Simulation summary

| Formula | System | Functional | Remark | Transition-state energy, ETS, with the bare neutral dangling bond and H₂ in the gas phase as the energy zero [eV] | ΔE(∞), reactants and products each at infinite separation [eV] |
|---|---|---|---|---|---|
| dangling bond on Si bonded to two C and one O, near the interface between SiO₂ and the underlying 3C-SiC(001) | 0.8 Å into the 3C-SiC from interface 1, total charge 0, reaction: Si• + H2 → Si-H + H | r2SCAN meta-GGA | one path at one site in one model; the same calculation in HSE06 missed its lab check | 1.51 | 1.21 |